First-principles data

DFT-r2SCAN run on HfRhSi2 in Cmcm finished: average interband ε₂ between 800 and 2500 nm = 32